- LaPt5 (No. 191): r2SCAN lowest principal value of ρe-ph at 300 K from the r2SCAN functional 14.43 μΩ·cm